When the step running along the [1-11] direction on the (110) facet of molybdenum [Im-3m, No. 229] (unreconstructed, monatomic step, from vicinal (6 5 -1), terrace width 14.1 Å) is calculated with RPBE on rescaled PBEsol geometries (remark: the same calculation in r2SCAN+rVV10 missed its lab check), the formation energy per step-edge period is 388 meV and the E_step per unit length is 141.3 meV/Å.